Within WC, orthorhombic WRuO5 (Amm2, no. 38) (ε_biax = +0.75% in the (100) plane) is found to have a density of states at the Fermi level of 0.233 states/eV per atom.